First-principles data

LaCuO3 (Pm-3m); r2SCAN+U with the gap of HSE06, with independent particles; film extinction coefficient at 365 nm 2.34; index of refraction of the film at 365 nm 1.75
CsGaS2-mC16; HSE06; calculated minimum direct band gap 4.30 eV
GaVO4 (gallium vanadium oxide) (I-4, #82), (1 1 0) facet; r2SCAN (remark: may be polar); surface formation energy 0.86 J/m^2
MgZrRh intermetallic (P4/nmm, #129); r2SCAN; net spin moment 0.00 Bohr magnetons per atom
Zr5Zn4 intermetallic (I4/mmm, #139); r2SCAN; spectral width of the hyperbolic region 0.00 eV; C*ab 1; color coordinate L* 80.1; CIELAB a* -1; b* color value (+ yellow, − blue) 1; lowest principal plasma energy 1.48 eV
CdBe3S4 (cadmium beryllium sulfide) (R3m, #160); HSE06; heat of formation -0.97 eV atom⁻¹
Cu8Si (I4/mmm); phonons alone in r2SCAN, at 300 K; electron λ_mfp (300 K, r2SCAN, any SOC correction applied) 18.0 nm; resistivity due to phonon scattering at room temperature, calculated with the r2SCAN functional and any correction for spin-orbit interaction 4.95 uOhm cm
GdTeCl (Pmmn, #59); r2SCAN with the gap of HSE06, with independent particles; film extinction coefficient at 193 nm 1.23; index of refraction of the film at 193 nm 2.10
CoRhS4 (cobalt rhodium sulfide) (P21/c, #14); r2SCAN; inverse absorption coefficient α⁻¹ at 30.4 nm from time-dependent density functional theory 33.5 nm; inverse absorption coefficient α⁻¹ at 58.4 nm from time-dependent density functional theory 7.6 nm; reflectivity at 30.4 nm (TDDFT) 0.60 %; reflectivity at 58.4 nm (TDDFT) 29.4 %
Ba2TiO4 (barium titanium oxide) (P21/c, #14); r2SCAN, of the electrons alone, at long wavelengths; n_max − n_min 0.049; optical refractive index 1.908 [lab value: refractive index 1.891 (at 589 nm, least principal value)]
fergusonite LaNbO4 (C2/c); r2SCAN; electronic part of the relative permittivity at the r²SCAN level 4.48
MgPd2Si (Cmcm); r2SCAN+rVV10; mass density 7.29 g/cm3; E_compound − E_competing phases -3 meV/atom; cohesive energy 4.56 eV atom⁻¹; electronic DOS g(EF) 0.27 per eV per atom
NaGd2Te3 (sodium gadolinium telluride) (C2/m, #12), temperature: 300; Boltzmann equation in PET-OMat, on a structure that the potential relaxed and DFT didn't (remark: without scattering by electrons or spins; metallic, and in good metals electrons carry most of the heat; the lattice part leaves out scattering by electrons, so may be too high); average lattice thermal conductivity at room temperature from the Boltzmann transport equation with a machine-learned potential 3.30 W/m-K; largest principal value of the lattice thermal conductivity tensor at room temperature (machine learning interatomic potential, phonon BTE) 3.96 W/m-K; smallest eigenvalue of κ_lat (ML potential, phonon BTE, T = 300 K) 2.92 W/m-K; anisotropy factor κ_lat(max)/κ_lat(min) at room temperature from the BTE with MLIP force constants 1.36; orientation-averaged phonon thermal conductivity at room temperature excluding phonon-isotope scattering (BTE with MLIP force constants) 3.34 W/m-K; lattice thermal conductivity along the a axis at room temperature from the Boltzmann transport equation with a machine learning interatomic potential 3.63 W/m-K
GeSi7 (P-43m, #215); Boltzmann equation in the hybrid HSE06; κph anisotropy ratio (max/min, 300 K, HSE06-BTE) 1.00; smallest eigenvalue of κ_lat (HSE06, phonon BTE, T = 300 K) 70.88 W/m-K; HSE06 average phonon linewidth-to-frequency ratio at room temperature 0.3 %; direction-averaged lattice thermal conductivity κ_lat at room temperature from the HSE06 phonon BTE 70.88 W/m-K
SrCuScTe3 (Cmcm); a photodiode's simulation (drift-diffusion, with HSE06's gap and AMSET on r2SCAN's bands); photodetector bandwidth 13.98 GHz; bandwidth-efficiency product 13.98 GHz; saturation current density J_sat 1857.8 A/cm²; QE (λ = 405 nm) 100 %
NaCuSe2 (sodium copper selenide) (Pnnm, #58); r2SCANh; calculated Eg 1.08 eV
karrooite (MgTi2O5) (Cmcm), temperature: 300, mass of: Mg, mass: 112.4; Boltzmann equation in the hybrid HSE06, with Mg's mass set to 112.4; off-diagonal share of the phonon thermal conductivity at room temperature in an HSE06 BTE calculation with the mass of one atomic species changed 8.27 %; four-phonon scattering fraction for heat-carrying phonons at room temperature (BTE, HSE06, one element's mass changed) 6.0 %; MFP above which phonons carry half of the heat at room temperature (HSE06 Boltzmann transport, mass of one element altered) 60.3 nm; lattice thermal conductivity along the a axis at room temperature from the Boltzmann transport equation using HSE06, with the mass of one element altered 8.46 W/m-K; b-axis lattice thermal conductivity κ_lat at room temperature with mass substitution on one element (HSE06, phonon BTE) 7.00 W/m-K; c-axis lattice thermal conductivity κl at room temperature from Boltzmann transport with the HSE06 hybrid functional and a modified mass for one element 7.45 W/m-K
Ti4MoCo3 intermetallic (P4/mmm, #123); r2SCAN; volume 14.0 Å³/atom
Mg2HgCdS4 (magnesium mercury cadmium sulfide) (I-42m, #121); r2SCAN's bands fitted to HSE06's (with spin-orbit coupling); energy gap Eg of the band structure used, at the HSE06+SOC level 2.58 eV
BaCdS2 (Pnma); HSE06; calculated minimum direct band gap 2.66 eV; calculated band-gap energy (incl. SOC) 2.66 eV
TaZnAl intermetallic (Amm2, #38), (0 1 1) facet; r2SCAN; surface formation energy 2.18 J/m^2
Ti2S (titanium sulfide) (Pnnm, #58); G0W0 from r2SCAN; G0W0 electron lifetime at 2 eV 5.7 fs; G₀W₀ IMFP for 2 eV electrons 0.9 nm; G₀W₀ IMFP for 5 eV electrons 0.3 nm; hot-hole lifetime at 2 eV (G0W0) 3.6 fs; G0W0 hole inelastic mean free path at 2 eV 0.5 nm
ZnMnO3 (zinc manganese oxide) (R-3, #148); r2SCAN; calculated Eg 2.08 eV
Dy4Ir7Ge6 (Im-3m); r2SCAN (remark: 4f moments left out); net spin moment 0.00 Bohr magnetons per atom